First-principles data

| Compound | System | Functional | Remark | ΔE_mix vs. isostructural 2D WSTe and 2D MoSTe [meV per atom] |
|---|---|---|---|---|
| MoWS2Te2 | two-dimensional (2D) nanosheet | Stillinger-Weber (force field) | doubtful: the cell and its end members may not have kept one structure | 0.076 |
| Mo3WS4Te4 | two-dimensional (2D) nanosheet | PBE | doubtful: the cell and its end members may not have kept one structure | -2.185 |